ordered GaTe$_{0.5}$Se$_{0.5}$ (P3m1) (P3m1 order with 33% unlike pairs) was studied in vdW-DF-cx (remark: doubtful: it includes the strain energy of another functional's geometry), where its energy relative to the P-6m2 order with 33% unlike pairs equals 0.600 meV/atom.
the zirconium niobium gallium carbide ZrNbGaC (P3m1) (P3m1 order with 33% unlike pairs) was studied in SG4 (remark: doubtful: it includes the strain energy of another functional's geometry), where its energy relative to the P-6m2 order with 33% unlike pairs equals -1.796 meV/atom.